{"compound": "elementary step MoOCl4* → MoOCl3* + Cl* on Si-terminated MoSi2(10-11) (hexagonal phase)", "method": "rev-vdW-DF2", "remark": "this method missed its lab check; it probably has a faster way to split", "barrier height from the adsorbed reactant to the transition state [eV]": 0.13, "apparent activation energy relative to the gas-phase reactant [eV]": -3.13}
{"compound": "amorphous InGaZnO4 with a surface OH concentration of 6.9 per nm²", "system": "reaction O-SnMe(NMe2)2* + H2O → O-SnMe(NMe2)(OH)* + HNMe2 (co-reactant's ligand exchange; following O-H* + SnMe(NMe2)3 → O-SnMe(NMe2)2* + HNMe2; the grafted Sn is bonded to two O of the surface), surface cell area 1.16 nm²", "method": "rev-vdW-DF2//r2SCAN+rVV10", "remark": "not checked against measurements; one patch of a glass that a learned potential made", "adsorption energy prior to reaction, negative for binding [eV]": -0.86, "reaction energy after desorption of the gaseous product, relative to the separated reactants [eV]": -0.31, "best-site reaction energy including product desorption, from separated reactants to separated products (best of the sites found) [eV]": -0.35, "energy of the adsorbed products relative to the separated reactants, before desorption [eV]": -0.81, "E_des of the gaseous product [eV]": 0.50}
{"compound": "reaction Ti(CH3)* → Ti* + CH3* on Si-terminated C54-TiSi2(111)", "method": "rev-vdW-DF2", "remark": "this method puts whole depositions too far uphill", "ΔEr (each adsorbed species calculated separately) [eV]": 0.14}
{"compound": "gaseous TaOI", "system": "name: iodooxotantalum", "method": "ωB97M-V//ωB97X-D3(BJ)", "remark": "not checked against measurements; a ground state's spin is unsure", "vertical ionization energy [eV]": 7.90, "adiabatic ionisation potential (AIP) [eV]": 7.74, "adiabatic electron affinity [eV]": 2.00}
{"compound": "otherwise adsorbate-free Si(001)-2×1 at −3.0% in-plane strain", "system": "reaction SiH2* → SiH* + H* (decomposition of an adsorbed fragment; the group's H moves to a surface Si atom that is two bonds from its site) bridging the two atoms of one dimer (Si and Si), surface cell area 2.22 nm²", "method": "RPBE//r2SCAN+rVV10", "remark": "r2SCAN+rVV10 missed its lab check on barriers; the path was followed in a higher electronic state", "Ea [eV]": 1.03, "reverse activation energy [eV]": 0.75}
{"compound": "amorphous indium gallium zinc oxide with an atomic ratio of In:Ga:Zn = 1:3:2", "system": "Ga atom (bonded to 5 O at 1.83 to 2.06 Å), pristine structure from quench run 5", "method": "r2SCAN with semicore states", "remark": "such values missed their lab check; a learned potential made the glass; the sign means little, as η is near 1", "⁷¹Ga quadrupole coupling constant (C_Q) [MHz]": -9.6}
{"compound": "elementary step CH3CH(CH3)NCHCNC(CH2)CH2* + * → CH3CH(CH2)NCHCNC(CH2)CH2* + H* on Ni(111)", "method": "rev-vdW-DF2", "transition-state C–H bond length for the bond being broken [Å]": 1.59, "magnitude of the imaginary frequency at the transition state in the rigid-slab approximation [cm^-1]": 730, "net adsorbate charge at the transition state from Bader analysis [e]": -1.10, "change in forward activation energy on including zero-point energy [eV]": -0.18}
{"compound": "quartz (silica)", "space_group": "P3_221", "system": "copper-for-silicon substitution (Cu_Si), charge -1, spin 1, about C2 symmetry, nucleus: Cu with 4 O at 1.81 to 1.82 Å, part of the defect and with the most spin", "method": "DD-PBE0 on HSE06 geometries", "remark": "not checked against measurements", "⁶³Cu quadrupole coupling constant CQ [MHz]": -65.0}
{"compound": "interstitial N at the coincidence interface of Pnma NiSi(010) with two sheets of graphene", "system": "1 solute atom/1.13 nm², supercell matching 4:21 surface cells, rotation θ = 12.6°, ε(graphene) = 2.4%, 1%", "method": "r2SCAN+rVV10", "remark": "the same calculation in r2SCAN missed its lab check; an idealized interface, with no sites tried inside the graphene", "Rice-Wang strengthening potency per solute atom for solute remaining on graphene after fracture (negative for an embrittler) [eV]": 5.45, "change in the work of separation per area (solute on the graphene fracture surface) [J/m²]": 0.77}
{"compound": "CH3CH(CH3)CH2CH(CH3)CH3* on Ru(0001)", "method": "r2SCAN+rVV10//rev-vdW-DF2", "remark": "the same calculation in rev-vdW-DF2 missed its lab check", "ΔE_ads (negative for stable adsorption) [eV]": -0.98, "formation energy with CH4(g) and H2(g) as reference states [eV]": 3.27}
{"compound": "gas-phase dissociative ionization e⁻ + Ru(PhEt)(dmbd) → Ru(dmbd) + PhEt⁺ + 2 e⁻", "system": "PhEt: ethylbenzene, dmbd: 2,3-dimethylbutadiene", "method": "B2GP-PLYP-D3(BJ)//ωB97X-D3(BJ)", "remark": "not checked against measurements", "Eth (thermochemical, 0 K) [eV]": 12.27}
{"compound": "Cl adatom layer on Ti5Si3(0001) terminated by both Si and Ti atoms", "system": "1.44 nm² surface supercell", "method": "r2SCAN+rVV10//rev-vdW-DF2", "remark": "not checked against measurements; run without spin, with rev-vdW-DF2's change with spin added", "adsorbate formation energy averaged over the layer, 4.2 nm⁻², with the chemical potential set by Cl2(g) [eV]": -3.10, "adsorbate formation energy averaged over the layer, 5.6 nm⁻², with the chemical potential set by Cl2(g) [eV]": -2.83, "adsorbate formation energy averaged over the layer, 6.9 nm⁻², with the chemical potential set by Cl2(g) [eV]": -2.64, "adsorbate formation energy averaged over the layer, 8.3 nm⁻², with the chemical potential set by Cl2(g) [eV]": -2.47}
{"compound": "pristine Cu(111) against a methylated amorphous SiO2 model of SiOCH bearing 2.8 Si-CH3 and 1.4 OH groups per nm²", "system": "initial uptake of RuO4 after the inhibitor (dimethylamino)dimethyl(octyl)silane (100 Pa; a full layer wherever it stays), precursor pressure at the surface 10 Pa", "method": "transition-state theory on rev-vdW-DF2//r2SCAN+rVV10 (no better than guessing on published processes)", "remark": "this method missed its lab check on sticking probabilities; first steps on ideal surfaces, not a film's selectivity; one patch of a glass that a learned potential made; the slab may have a lower form; this approach missed its lab check on selectivity; uptake on Cu(111) may be too high; uptake on SiOCH may be too low", "log10 uptake rate on Cu(111) minus log10 uptake rate on SiOCH at 150 °C": 11.1, "log10 uptake rate on Cu(111) minus log10 uptake rate on SiOCH at 350 °C": 10.6}
{"compound": "gaseous FCN", "system": "name: cyanogen fluoride", "method": "ωB97M-V//ωB97X-D3(BJ)", "N 2p contribution to the orbital occupied by the extra electron at the optimized anion geometry [%]": 30, "C 2s contribution to the orbital occupied by the extra electron at the optimized anion geometry [%]": 24, "F 2p contribution to the orbital occupied by the extra electron at the optimized anion geometry [%]": 18, "C 2p contribution to the orbital occupied by the extra electron at the optimized anion geometry [%]": 18, "weight of the relaxed anion's excess-electron orbital outside the span of the occupied free-atom shells [%]": 8, "root-mean-square radius of the excess electron's orbital at the optimized anion geometry [Å]": 1.6}
{"compound": "SiH3N(CH3)2 adsorbed on Si-terminated Mo5Si3(110)", "method": "detailed balance with unit sticking on optB88-vdW//rev-vdW-DF2", "remark": "the same calculation in rev-vdW-DF2 missed its lab check on binding energies; some starts fell apart, so it may be short-lived", "log10(k_des/s⁻¹) at 200 °C": 2.9, "log10(k_des/s⁻¹) at 300 °C": 5.4, "log10(k_des/s⁻¹) at 400 °C": 7.1}
{"compound": "aqueous conversion of [ScCl(H2O)7]²⁺ (square antiprismatic, singlet) to [ScCl(H2O)5]²⁺ (octahedral, singlet)", "system": "any H2O consumed or released counted as liquid water", "method": "LC-ωPBE-D3(BJ)/SMD//B3LYP-D4 with no outer waters", "remark": "not checked against measurements", "standard Gibbs energy change (ΔG°, 25 °C) [kJ mol⁻¹]": -33.0}